When a freestanding (011)-oriented Hf0.5Zr0.5O2 thin film 8 cation layers thick, cut from the ferroelectric orthorhombic Pca2_1 phase (polar axis c, Hf and Zr in alternate planes, with 1 × (O replaced by N on the positive face and H⁺ added on the negative face) per 37 Å² cell) is calculated with one-shot HSE06 on r2SCAN+rVV10 orbitals and geometries (remark: not checked against measurements; sensitive to the arrangement of H; the k-mesh can miss a band edge), the χ (bulk CBM, P⁺ surface) is 1.34 eV and the electron affinity χ of the negatively poled surface, referenced to the bulk conduction band minimum is 1.08 eV.

We ran one-shot HSE06 on r2SCAN+rVV10 orbitals and geometries on a freestanding (011)-oriented HfO2 thin film 8 cation layers thick, cut from the ferroelectric orthorhombic Pca2_1 phase (polar axis c, with 1 × (F⁻ added on the positive face and H⁺ added on the negative face) per 37 Å² cell) (remark: not checked against measurements; sensitive to the arrangement of H; the k-mesh can miss a band edge) and found that its χ (bulk CBM, P⁺ surface) is 3.21 eV and its electron affinity χ of the negatively poled surface, referenced to the bulk conduction band minimum is 0.66 eV.

We ran r2SCAN+rVV10 on a freestanding (101)-oriented ZrO2 thin film 4 cation layers thick, cut from the ferroelectric orthorhombic Pca2_1 phase (polar axis c, with 1 × (F⁻ added on the positive face and O replaced by F on the negative face) per 37 Å² cell) (remark: not checked against measurements; the k-mesh can miss a band edge) and found that its χ (bulk CBM, P⁺ surface) is 2.78 eV and its electron affinity χ of the negatively poled surface, referenced to the bulk conduction band minimum is 3.47 eV.